B2 Ga2 N3 P1 [P3m1, no. 156] was studied in PET-OMat-S (machine-learned potential) (remark: doubtful: it includes the strain energy of another functional's geometry), where its E_form equals -0.09 eV atom⁻¹.

Ge2 Hf1 Ti1 [Pmmn, no. 59] was studied in PBE, where its E_form equals -0.46 eV atom⁻¹.

B6 Co1 Fe2 Ni3 [Amm2, no. 38] was studied in PBE (remark: doubtful: it includes the strain energy of another functional's geometry), where its E_form equals -0.33 eV atom⁻¹.

As3 Co4 Na4 P1 [Pmm2, no. 25] was studied in PET-OMat-S (machine-learned potential), where its E_form equals -0.38 eV atom⁻¹.

Within SevenNet-l3i5 (machine-learned potential), sodium disulfide [Pm-3m, no. 221] is found to have an E_form of -0.47 eV atom⁻¹. As measured, Na2S2 (P-62m) has a formation enthalpy of -397 kJ/mol, or -1.029 eV/atom (298 K).

Hf1 N6 Nb4 V1 [P3m1, no. 156] was studied in PBEsol, where its E_form equals -1.32 eV atom⁻¹.

As1 Cu1 Mn2 Se4 [Cm, no. 8] was studied in LDA (remark: doubtful: it includes the strain energy of another functional's geometry), where its E_form equals -0.02 eV atom⁻¹.

Within PBEsol, As1 In2 P1 [R3m, no. 160] (remark: doubtful: it includes the strain energy of another functional's geometry) is found to have an E_form of -0.20 eV atom⁻¹.

Within rev-vdW-DF2, Sn3PtSe8 [P-3m1] is found to have an E_form of -0.35 eV atom⁻¹.

Within r²SCAN+rVV10, Cd1 O4 Sn3 [Cm, no. 8] (remark: doubtful: it includes the strain energy of another functional's geometry) is found to have an E_form of -1.26 eV atom⁻¹.

Within rev-vdW-DF2, Bi1 Ge2 S8 Sb3 [Cm, no. 8] is found to have an E_form of -0.18 eV atom⁻¹.

Within PBEsol, C2 Mn1 Sc1 [R-3m, no. 166] is found to have an E_form of -0.16 eV atom⁻¹.